Simulation summary

formula & space group & functional & remark & highest optical phonon frequency at Γ [cm^-1] \\
\hline
hexagonal K6AgAuO2 & P-6m2, hexagonal & SevenNet-0 (machine-learned potential) & without LO-TO splitting & 343 \\